With rev-vdW-DF2, we obtain for the band of the antisymmetric Hf-O stretch of O bonded to two Hf (one mode per cell) at the reacting site after the step O-H* + Hf(OMe)4 → O-Hf(OMe)3* + MeOH on hydroxylated monoclinic HfO2(-111) with terminal and bridging OH densities of 2.3 and 2.3 nm⁻² respectively (A_cell = 1.3 nm²) (remark: the product may have lower forms) an avg. bond length (stretching bonds) of 1.938 Å.

With r2SCAN on r2SCAN+rVV10 geometries, we obtain for a surface Ni atom (bonded to H and 9 Ni; level with the adsorbate-free surface's top heavy atom; one of 2 alike) beside the adsorbed product of the step N2H4 → NHNH2* + H* (N2H4 dissociates at a bond to H) on bare Ni(111) slab (surface coverage 1.20 nm⁻²) (remark: the product may have lower forms) a ground-state Bader charge of Ni of 0.02 e, a final-state Bader charge of Ni, including the core-hole charge of 0.18 e, a ground-state local spin moment of Ni of 0.61 μB and a site-resolved Ni spin moment after core-hole creation of -0.03 μB.

Calculations on an In atom (bonded to 5 O; 3.30 Å from the defect) at an O vacancy with one H 2.2 Å away (charge -1; as H on metal; the missing O was bonded to 2 In and 1 Ga; the metals nearest to the vacant site are In at 1.4 Å, In at 1.9 Å, Ga at 2.9 Å, Zn at 3.0 Å and Ga at 3.1 Å) in InGaZnO4 in a low-density amorphous state at 5.53 g/cm³ with r2SCAN (remark: not checked against measurements; a learned potential made the glass; it may ionize in a larger cell; metals trap two of the electrons, and in HSE06 such forms are almost never as stable as charge +1; without the cell's charged background, about 0.2 eV higher per unit of positive charge; with the core hole its sign may differ) yield an In 1s BE shift (initial state only) vs. mean In BE of the defect-free film of 0.03 eV and an initial-state In 1s core-level shift (CLS) from the same atom's binding energy in the pristine structure of -0.02 eV.

Calculations on randomly distributed Mg_W substitutional defects in wolfram (W) [Im-3m] (concentration of 6.0 per 100 host sites) with PBEsol yield a closest Mg···Mg contact of 2.70 Å, a shortest Mg–W distance of 2.73 Å and a closest W···W contact of 2.61 Å.

Calculations on CNH2(ads) → CNH(ads) + H(ads) on Al/Cu-terminated η2-CuAl(001) in the b < c < a axis setting with r2SCAN+rVV10//rev-vdW-DF2 (remark: the same calculation in rev-vdW-DF2 missed its lab check) yield an ETS − EIS, with the adsorbed reactant as initial state of 1.36 eV.

With HSE06, we obtain for Li_C in cubic diamond (carbon) (charge -2, spin 1/2, about C3v symmetry, nucleus: C with 4 C at 1.53 to 1.55 Å, 2.4 Å from the atom with the most spin, mean of 3 alike) a carbon-13 contact hyperfine coupling of 27.9 MHz, a b(¹³C) (where A∥ = a + 2b) of 4.18 MHz, a ∫(ρ↑ − ρ↓) dV over the atom's Voronoi cell of 0.031 electrons, a local s-channel spin population (PAW-sphere projection) of 0.004 electrons and a spin-up minus spin-down p occupation in the atom's PAW sphere of 0.020 electrons.

With r2SCAN, we obtain for Tl on Si's site at the perfect screw dislocation in Si [Fd-3m] (Burgers vector 1/2⟨110⟩, line along ⟨110⟩, core structure: glide set, reconstructed with a double period, one defect per 15.4 Å of line) (remark: this method missed its lab check) a segregation energy to the dislocation for charge state -1, sign chosen so that positive means attraction of 0.58 eV and a segregation energy to the dislocation for charge state 0, sign chosen so that positive means attraction of 0.83 eV.

Calculations on an O atom (neighbours Ga at 1.89 Å (which has 5 O), Ga at 1.90 Å (4 O), Ga at 1.99 Å (5 O), Ga at 2.10 Å (4 O); 3.97 Å from the defect) at an O vacancy holding one H (charge -1; as H on metal; the missing O was bonded to 3 Ga; nearest metals Ga at 1.6 Å, Ga at 1.9 Å, Ga at 2.1 Å, Ga at 3.2 Å and Ga at 3.4 Å) in Ga2O3 in the amorphous state with r2SCAN ΔSCF (remark: not checked against measurements; a learned potential made the glass; metals trap two of the electrons; without the cell's charged background, about 0.2 eV higher per unit of positive charge) yield a ΔBE(O 1s) relative to the O mean in the defect-free film of 0.66 eV.

With HSE06, we obtain for N_S in stibnite diantimony trisulfide [Pnma] (Wyckoff position 4c, coordinated by 3 Sb at an average distance of 2.75 Å) (remark: this charge state isn't settled) a shortest N–Sb bond length, q = -1 of 2.10 Å and a N off-site displacement, q = -1 of 0.72 Å.

With B3LYP-D4/C-PCM, we obtain for the F⁻ cleavage of the Si-O bond in Si(OH)3-OSi(CH3)3 in aqueous solution, a cluster representing a silylated oxide or low-k film (3 extra explicit H2O, [etchant] = 1 M, associative pathway) (remark: this method missed its lab check) a rise in G at 25 °C evaluated between the same two points as the ωB97M-V barrier of 90.8 kJ mol⁻¹.

Calculations on an O atom (bonded to O, and to Si of the surface) of intact adsorbed O3 on dried amorphous SiO2, with strained, exposed Si and 1.4 free OH per nm² (coverage 0.69 per nm²) with r2SCAN on r2SCAN+rVV10 geometries (remark: one small patch, and a learned potential made the glass; the surface is metastable, as it has a lower form) yield a ground-state Bader charge of O of -0.66 e.

Calculations on Ga on Zr's site next to La on Zr's site in monoclinic ZrO2 [P21/c] (charge -2, atom: Ga with 6 O at 1.89 to 2.18 Å, part of the defect) with r2SCAN ΔSCF (remark: such values missed their lab check, which had only other elements) yield a Ga 2p core-level binding energy shift relative to substitutional Ga on the Zr site in charge state -1 of -0.31 eV, an initial-state contribution to the Ga 2p core-level shift relative to substitutional Ga on the Zr site in charge state -1 of -0.32 eV and a final-state relaxation contribution to the Ga 2p BE shift (reference: Ga on the Zr sublattice at charge -1) of 0.01 eV.

With HISS, we obtain for a Si dangling bond (backed by two C and one N) with P substituted for the Si, near the interface of nitrided SiO2 on 4H-SiC(11-20) (4H-SiC side, 0.7 Å from interface no. 2) (remark: one site in one model; the same calculation in HSE06 missed its lab check) a trap energy ET − EV for the +1/0 transition, with EV of 4H-SiC of 0.89 eV.

Calculations on gaseous Hf(NMe2)2(OH)2 (name: bis(dimethylamido)dihydroxohafnium) with G0W0@ωB97X-D3(BJ)//ωB97X-D3(BJ) (remark: not checked against measurements) yield a binding energy of occupied level 13 counted down from the HOMO, degenerate levels counted once of 16.2 eV, a binding energy of occupied level 14 counted down from the HOMO, degenerate levels counted once of 16.7 eV, a binding energy of occupied level 15 counted down from the HOMO, degenerate levels counted once of 19.6 eV, a binding energy of occupied level 16 counted down from the HOMO, degenerate levels counted once of 22.6 eV, a binding energy of occupied level 17 counted down from the HOMO, degenerate levels counted once of 26.8 eV and a binding energy of occupied level 18 counted down from the HOMO, degenerate levels counted once of 29.7 eV.

Calculations on a Mg atom (in C5H5Mg; bonded to 5 C, and to 3 O of the surface) of the adsorbed product of the step O-H* + MgCp2 → O-Mg(C5H5)* + CpH on OH-terminated anatase TiO2(001) (4.7 terminal OH nm⁻²) (surface coverage 0.78 nm⁻²) with HSE06 ΔSCF on r2SCAN+rVV10 geometries (remark: its lab check passed, but had no case like this; the real surface's full reconstruction is left out; its calibration, in a metal, may not carry over; the product may have lower forms) yield a Mg 2p3/2 binding energy (referenced to the vacuum level of the adsorbate-free surface, calibrated to one measured line) of 55.64 eV.

Calculations on the recoil ejection of Ti from the surface of bare TiC(100) (kick along the outward normal to the Ti atom, which has 5 Ti-C bonds to the surface and lies 0.10 Å below the highest atom, 0.75 nm² cell at 0 K) with r2SCAN molecular dynamics (remark: not checked against measurements; the free atom's calculated spin isn't the real one's) yield an Eth for recoil ejection of 15.7 eV and a recoil-threshold to frozen-atom-removal energy ratio of 1.17.

Calculations on oxidation of the SiF3-H Si-H bond by H2O2 in F⁻-containing aqueous solution (3 additional explicit water molecules, 1 M preassociated etchant, stepwise oxidation) with PBE0-D3(BJ)/SMD//B3LYP-D4 (remark: this method missed its lab check) yield a reactant-complex free energy at 25 °C, referenced to the free reactants of 21.4 kJ mol⁻¹, a G_rel of the 1st intermediate (adduct, T = 25 °C, referenced to separated reactants) of 2.4 kJ mol⁻¹, a ΔG‡ of TS2 (Si–O bond making with H transfer, 25 °C) measured from the separated reactants of 28.4 kJ mol⁻¹, a Gibbs free energy change from the separated reactants to the second intermediate, an adduct, at 25 °C of 6.7 kJ mol⁻¹, a G_rel of the 3rd TS (Si-O bond-breaking step, T = 25 °C, zero at isolated reactants) of 12.3 kJ mol⁻¹ and a Gibbs energy ΔG at 25 °C of the third intermediate (an adduct) referenced to infinitely separated reactants of -3.8 kJ mol⁻¹.

Calculations on a surface Ru atom (bonded to H and 9 Ru, and to Si of the adsorbate; 1.1 Å below the adsorbate-free surface's top heavy atom) beside reacted SiH2(NHtBu)2 (split into C8H20N2Si (on O and Ru) and 2 × H (on Ru)) on Ru(0001) with one hcp-bound O atom per four top-layer Ru atoms (2×2 periodicity) (surface coverage 0.57 nm⁻²) with RPBE ΔSCF on r2SCAN+rVV10 geometries (remark: its lab check passed, but had no case like this; other products may be lower) yield an EB(Ru 3d5/2) (EF = 0, calibrated to one experimental line) of 279.69 eV and a XPS chemical shift of Ru 3d5/2 from the substrate component of -0.31 eV.

With HSE06, we obtain for Sc on Si's site in 3C-SiC [F-43m] (3C polytype, charge 0, spin 1/2, about C3v symmetry, nucleus: Si with 4 C at 1.88 to 1.89 Å, 3.57 Å from the atom with the most spin, mean of 3 alike) (remark: the isotropic part lacks core polarization) an isotropic hyperfine constant a(²⁹Si) of 0.91 MHz and an anisotropic ²⁹Si hyperfine constant b (A∥ = a + 2b) of -0.21 MHz.

With LAK on r2SCAN geometries, we obtain for an In atom (bonded to 5 O at 2.08 to 2.20 Å) in amorphous InGaZnO_x (In/Ga/Zn molar ratio 3/2/1) (quenched structure 4, no defects) (remark: such values missed their lab check, which had only other elements; a learned potential made the glass) a C_Q(¹¹⁵In) of 153 MHz.

With DD-PBE0 on HSE06 geometries, we obtain for P_Al in w-aluminium nitride (charge -1, spin 1/2, about Cs symmetry, nucleus: Al with 4 N at 1.87 to 1.90 Å, 6.63 Å from the atom with the most spin, mean of 2 alike) (remark: this charge is never the stable one; rough, as it's sensitive to the k-mesh; the isotropic part lacks core polarization) an a_iso(²⁷Al) of 6.66 MHz and a ²⁷Al anisotropic hyperfine constant b (A∥ = a + 2b) of 0.22 MHz.

With r2SCAN, we obtain for Ge on Zr's site in amorphous Cu50Zr50 (mean over sites) (remark: a learned potential made the glass) a q_Bader(Ge) of -0.81 e, a Bader region volume of the Ge atom of 21.0 Å3, an atomic magnetic moment of Ge of 0 μB and a shortest interatomic distance from Ge of 2.57 Å.

With r2SCAN, we obtain for GaN (space group P63mc) doped with 1.2×10²¹ cm⁻³ Hg (2.78% of the Ga sublattice) (periodic doping, neutral charge state, lattice vectors held at pristine r2SCAN values, 3m symmetry at the dopant) (remark: not checked against measurements) a mean bond distance between the mercury atom and its first neighbours of 2.206 Å, a shortest bond length around Hg of 2.174 Å, a longest Hg nearest-neighbor bond length of 2.216 Å, a Hg displacement from the substitutional site of 0.08 Å, a total moment μ_tot per dopant of 0.99 μB and a ⟨dNN⟩ of the replaced atom in the pure host of 1.948 Å.

With ωB97X-D3(BJ), we obtain for the transition state of the gas-phase protolysis Ru(C2H5)Cp(CO)2 + CH3OH → Ru(CH3O)Cp(CO)2 + C2H6 (singlet path, step 2 of 2) an unsigned imaginary frequency νi of 66 cm^-1, a r(C–O) for the extra bond linking the two reactants of 1.41 Å, an order of the additional carbon-oxygen bond between the two reacting species from Mayer analysis of 0.76 and a net Hirshfeld charge on the first reactant moiety of -0.03 e.

With LAK on r2SCAN geometries, we obtain for an O atom (bonded to 3 In and 1 Zn; 3.52 Å from the defect) at interstitial H (charge -1; as a hydroxyl; nearest metals In at 2.3 Å, Zn at 2.5 Å, In at 2.5 Å, In at 2.7 Å and Zn at 3.0 Å) in amorphous In-Ga-Zn oxide (In:Ga:Zn = 5:1:3) (remark: such values missed their lab check; a learned potential made the glass; metals trap two of the electrons, and in HSE06 such forms are almost never as stable as charge +1; includes a lasting rearrangement of the glass) an electric quadrupole coupling constant C_Q of the O-17 nucleus of -2.33 MHz.

Calculations on As on N's site next to F on N's site in wurtzite GaN [P63mc] (charge +1, spin 1/2, about C1 symmetry, nucleus: Ga with 4 N at 1.93 to 1.95 Å, 5.1 Å from the atom with the most spin) with PBEsol on HSE06 geometries (remark: this charge is never the stable one; the isotropic part lacks core polarization) yield an isotropic hf interaction constant a of ⁶⁹Ga of 56.0 MHz and a Ga-69 dipolar hyperfine constant A_dip (A∥ = A_iso + 2A_dip) of 3.21 MHz.

Calculations on Mo on In's site next to interstitial H in bixbyite In2O3 [Ia-3] (on the In site with 6 O neighbours at a mean 2.19 Å, net spin 1 μB at charge +3 and 2 μB at charge +2) with r2SCAN (remark: the pair isn't bound at some charges; such values missed their lab check) yield a lattice relaxation energy in charge state +3, starting from the relaxed structure of charge state +2 of 0.89 eV, a S (q = +3, from the q = +2 geometry) of 18, an effective phonon energy at charge +3, +3/+2 configuration coordinate of 43 meV and an effective phonon energy at charge +2, +3/+2 configuration coordinate of 41 meV.

Calculations on an F atom (bonded to Si) of gaseous fluorotrimethylsilane (SiMe3F) (isolated molecular species) with CCSD(T) with a fixed core hole on r2SCAN+rVV10 geometries yield a F 1s binding energy shift relative to F bonded to H in gas-phase HF of -2.29 eV.

Calculations on Co(CO)3(NO)* dissociation to Co(CO)2(NO)* and CO* on the Si-terminated CoSi2(111) surface at a precoverage of 8.1 Cl nm⁻² (lateral cell area: 1.12 nm²) with harmonic transition-state theory on RPBE//rev-vdW-DF2 (remark: the surface itself rearranges; may be too fast, as any rise to the separated fragments isn't counted; the reactant is unbound in this method, so this means little) yield a log10(k1/s⁻¹), forward step, T = 200 °C of -3.3, a log10(k1/s⁻¹), forward step, T = 300 °C of -0.2 and a log10(k1/s⁻¹), forward step, T = 400 °C of 2.0.

With PBEsol, we obtain for rutile TiO2 with 4 P for Ti and 1 Ti vacancy in 16 formula units (lowest arrangement found, stress-free, space group P1, the ideal rutile cell's axes a ≤ b, single domain at 0 K and fixed strain) (remark: the same calculation in r2SCAN+rVV10 missed its lab check; the rutile cell can't hold a distortion that may lower it; the cell is polar, so this may be a frozen ferroelectric's response; undoped rutile TiO2 comes out much too soft) an a-axis relative permittivity between −1 and +1 MV/cm of 36.5, a P_ind at 1 MV/cm along the less polarizable of +a and −a of 2.84 μC cm⁻², a capacitive energy density at an a-axis electric field of 1 MV/cm with the stiffer polarity of 1.39 J/cm³, an induced polarization P_ind (1 MV/cm, E ∥ a, softer sense) of 3.45 μC cm⁻² and an energy-storage density W at E = 1 MV/cm (E ∥ a, softer sense) of 1.81 J/cm³.

Calculations on a Ga atom (bonded to 4 O; 4.00 Å from the defect) at an O vacancy (charge +2; the missing O was bonded to 3 Ga; nearest metals Ga at 1.7 Å, Ga at 2.3 Å, Ga at 2.3 Å, Ga at 3.4 Å and Ga at 3.6 Å) in amorphous In-Ga-Zn oxide (In:Ga:Zn = 1:4:1) with LAK on r2SCAN geometries (remark: such values missed their lab check; a learned potential made the glass) yield a NQCC C_Q for Ga-71 of 12.7 MHz.

Calculations on the reaction Hf(CH3)2Cp2(g) + SiH4(g) → HfSi(s) + 2 CpH(g) + 1/2 C2H4(g) + H2(g) + CH4(g) with optB88-vdW//rev-vdW-DF2 (remark: this method missed its lab check, putting depositions too far uphill) yield a ΔE_rxn (electronic) of 0.69 eV, a free energy change of the reaction at 200 °C, 1 bar of each gas of -0.86 eV, a free energy change of the reaction at 300 °C, 1 bar of each gas of -1.19 eV and a free energy change of the reaction at 400 °C, 1 bar of each gas of -1.51 eV.